Simulation summary

Formula; Symmetry; Method; Bulk modulus B0 [GPa]; lab value
monoclinic scandium copper indium oxide (ScCu3In2O6); C2/m, monoclinic; SevenNet-l3i5 (machine-learned potential); 122; -
Li4WO4; I4/m; CHGNet 0.3.0 (machine-learned potential); 44; -
fluorite-type CoSi2; Fm-3m; PW91; 169; CoSi2 (Fm-3m): bulk modulus 158 GPa (298 K, 660 Å film on Si(100), from fitted C11 and C12, Brillouin scattering)
gray selenium; -; rev-vdW-DF2; 24; bulk modulus 8.3 GPa (298 K)